PtAl4Si (R-3m), neutral Al-on-Si antisite, 24-atom cell | HSE06 (remark: doubtful) | near-Fermi-level density of states (DOS, window half-width ≈ 0.4 eV) 0.287 states/eV per atom
Nb2Sn3 (Cmce, no. 64) | PET-MAD-S 1.6 (machine-learned potential) | cell volume per atom 21.3 Å³/atom
SnGe2Si7 (P1, no. 1), neutral Si vacancy (site 6 of 7), 30-atom host supercell, chemical potentials taken from the elemental phases | r2SCAN (remark: doubtful) | formation enthalpy 2.33 eV
Ni4PdAg3 (Fmmm, no. 69) | PBEsol | average distance d_avg from Ni to the 12 nearest atoms 2.655 Å
KNa2CrO4 (I-42m), (100) surface, 8.6 Å film | HSE06 | theoretical VBM–CBM gap 1.99 eV
InGa3Al2N6 (P31m), neutral In-on-Ga antisite, 36-atom cell | HSE06 | theoretical largest eigenvalue gap in the neighborhood of the Fermi level 3.292 eV | theoretical energy gap between occupied and unoccupied states 3.292 eV
ZrNb2VN4 (Imm2) | PBEsol | lowest optical phonon frequency at Γ (imaginary shown as negative) 171.1 cm^-1
G-phase Ti6Co7Al16, Ir substituting for Co (site 1 of 2), 1 in every 7 substituted | WC | near-Fermi-level density of states (DOS, window half-width ≈ 0.4 eV) 0.732 states/eV per atom
(010)-oriented Sb4Se3Te3 surface (Immm, no. 71), film thickness 9.1 Å | HISS (remark: doubtful: it includes the strain energy of another functional's geometry) | surface formation energy 0.10 J m-2
Mo2Si5C7 (R3m, no. 160), P substituting for Si (site 4 of 5), 5% P substitution | HSE06 | near-Fermi-level density of states (DOS, window half-width ≈ 0.4 eV) 0.168 states/eV per atom
TaCo4Ag (F-43m, no. 216), neutral O interstitial, 24-atom host supercell, chemical potentials taken from the elemental phases | HSE06 (remark: doubtful: it includes the strain energy of another functional's geometry) | formation enthalpy -1.05 eV
HfZr2NbN4 (P4/mmm, no. 123) | SG4 (remark: doubtful: it includes the strain energy of another functional's geometry) | formation energy -1.69 eV/atom
(100)-oriented MgCd4S5 surface (I-4m2, no. 119), film thickness 6.2 Å | N12-SX | ionization potential (IP) 6.30 eV
TaSe2 (P-6m2), P substituting for Se (site 1 of 4), 1 in 24 | rVV10 | substitution energy 1.18 eV
K5Na3O4 (Imm2, no. 44) | HSE06 | crystallographic density D_x 2.076 g/cm3 | mean NN distance 2.404 Å | cell parameter a 7.912 Å | b-axis length 8.768 Å | c 7.573 Å | average distance d_avg from K to the 3 nearest atoms 2.636 Å
V7Ru (I4/mmm), (100) surface, 4.2 Å film | HSE06 | vacuum work function 4.70 eV
Bi2O2Se (I4/mmm), Te substituting for Se, 1 in 5 | HSE06 | substitution energy 0.53 eV
post-perovskite magnesium metagermanate (Cmcm, no. 63), Te substituting for Ge, 1 in every 6 substituted | PBEsol | substitution energy 3.88 eV
BaTiO3 (C2/m), (100) surface, 12.9 Å film | HSE06 | theoretical VBM–CBM gap 5.01 eV [experimental value: bulk BaTiO3 (tetragonal, P4mm): band gap 3.3 eV]
RuCo4Al5 (P4/mmm), (110) surface, 8.1 Å film | r²SCAN+rVV10 | vacuum work function 4.93 eV
(11-20)-oriented CoNi3 surface (P-6m2, no. 187), film thickness 3.7 Å | HSE06 (remark: doubtful: the cells may be in different spin or electronic states, so their differences needn't come from the stated change) | near-Fermi-level density of states (DOS, window half-width ≈ 0.2 eV) 0.199 states/eV per atom | spin polarization near the Fermi level 22.40 % | largest on-site spin moment 2.265 Bohr magnetons
SnGeSi (Imma) | r2SCAN | cell volume per atom 25.6 Å³/atom
(110)-oriented In3Te surface (P4/mmm, no. 123), film thickness 13.9 Å | HSE06 | theoretical VBM–CBM gap 0.00 eV
Ba4BiSe2 (I41/amd), P substituting for Se, 1 in 8 | r²SCAN+SOC (remark: doubtful: it includes the strain energy of another functional's geometry) | substitution energy 1.17 eV